DFT results

| Crystal | System | Theory | Remark | Direct nonradiative multiphonon electron capture cross section at T = 300 K, initial charge state 0 [cm²] | Direct nonradiative multiphonon electron capture cross section at T = 150 K, initial charge state 0 [cm²] | Direct nonradiative multiphonon electron capture cross section at T = 450 K, initial charge state 0 [cm²] | Electron trapping coefficient at 300 K via direct multiphonon emission, trap charge state 0 prior to capture [cm³/s] | E<sub>a</sub> of the electron capture cross section around 300 K, defect initially in charge state 0 [eV] |
|---|---|---|---|---|---|---|---|---|
| alpha-Ge | C<sub>Ge</sub>–P<sub>Ge</sub> center, total magnetization (μB): 1 for q = 0, 0 for q = -1 | HSE06 + one-dimensional multiphonon theory | the pair isn't bound at some charges; from an extrapolated curve; such values missed their lab check badly, and real capture can be far faster | 9e-15 | 1.2e-14 | 7.1e-15 | 2.3e-07 | -0.01 |